First-principles data

- Zn2CuPdBa4 [#187], magnesium on the zinc site (next to 3 Pd), 1 out of 8: GGA-PBEsol density of states within about 0.4 eV of the Fermi level 0.850 states/eV per atom
- AuPd19Mg8P8 [#139]: r²SCAN+D3(BJ)-ATM+SOC density of states within about 0.4 eV of the Fermi level 0.217 states/eV per atom